DFT results

Crystal, System, Theory, Remark, Mean reaction energy (from zero up to this coverage) [eV]
"initially bare diamond(100), with symmetric dimers (2×1), after adsorbing 23.7 O per nm²", "reaction H2O(g) → O(surface) + H2(g), 1.01 nm² cell", RPBE//r2SCAN+rVV10, "r2SCAN+rVV10 missed its lab check on metals; a rebuilt layer, which a real surface needn't reach; r2SCAN+rVV10's magnetism here may be an artefact", 0.26
initially clean β-Si₃N₄(101̄0) with 3.0 N/nm² replaced by Cl (3 Cl per N), "reaction N(surface) + 3/2 Cl2(g) → 3 Cl(surface) + 1/2 N2(g), 1.32 nm^2 surface supercell", HSE06//r2SCAN+rVV10, "not checked against measurements; a rebuilt layer, which a real surface needn't reach; this coverage is unstable against its neighbours, or a lower structure was missed", -5.81
"Ge(111), H-capped at every top Ge atom, with I in place of 2.4 H per nm²", "reaction H(surface) + 1/2 I2(g) → I(surface) + 1/2 H2(g), 1.25 nm^2 surface supercell", r2SCAN+rVV10, this method missed its lab check on metals, -1.11
"restructured pre-fluorinated m-ZrO₂(1̄11) carrying F, after O-to-F exchange of 0.8 O nm⁻² at 2 F per O removed", "reaction O(surface) + F2(g) → 2 F(surface) + 1/2 O2(g), 1.33 nm^2 surface supercell", rev-vdW-DF2//r2SCAN+rVV10, "not checked against measurements; a rebuilt layer, which a real surface needn't reach", -3.95